With DFT-r2SCAN, we obtain for VNiRuGe (space group #119) a volume-specific absorption cross-section σ$_{abs}$/V of a small sphere in H₂O (400–700 nm) of 8.3 μm²/μm³ and a volume-specific absorption cross-section σ$_{abs}$/V of a small sphere in H₂O (700–1350 nm) of 3.4 μm²/μm³.